First-principles data

With r2SCAN, we obtain for Ir4Pb3Ge (space group Pmm2) (remark: doubtful: the cell and its end members may not have kept one structure) an excess enthalpy over a mechanical mixture of Pnma IrGe and Pnma IrPb of 55.73 meV atom⁻¹.